Crystal  Space group  Case  Method  Remark  Relaxation volume ΔV$_{rel}$ [Å3]  Formation energy sensitivity to equibiaxial tensile strain in the (001) plane, ∂E$_{form}$/∂ε [meV/%]  Strain derivative of the defect formation energy under uniaxial tension along [100] [meV/%]
hcp Ru  P6$_3$/mmc, hexagonal  Zr substitutional ($\mathrm{Zr_{Ru}}$)  DFT (PBEsol)  this method missed its lab check  6.4  -163  -60